{"formula": "GeS2 in the amorphous state", "case": "reaction S-S + HCl → S-Cl + H-S of one molecule with one S-S bond, at one 2.06 Å bond picked as typical, with the attacked S bonded to 1 S and 1 Ge, and the leaving S to 1 S and 1 Ge at an angle of 95° to the bond, in the product", "xc": "r2SCAN+rVV10", "remark": "a learned potential made the glass", "interatomic distance between the attacked and leaving sulfur atoms [angstrom]": 4.24, "interatomic distance from the attacked S center to the Cl of the reacting molecule [angstrom]": 2.03, "d(Cl_molecule–H_transferred) [angstrom]": 2.24, "S···H distance (leaving atom to transferred atom) [angstrom]": 1.35}